orthorhombic Al$_{3}$Rh$_{3}$NiPd$_{2}$Zn$_{3}$ (Imm2); GGA-PBEsol; heat of formation: -0.71 eV per atom